First-principles data

Q: What does r2SCAN+rVV10 give for HCl-adsorbed a-InGaZnO₄ (3.4 HCl/nm², initially bare surface) (1.16 nm^2 surface supercell) (remark: a rebuilt layer, which a real surface needn't reach; one patch of a glass that a learned potential made)?
A: The number of severed backbonds in the slab cell is 4.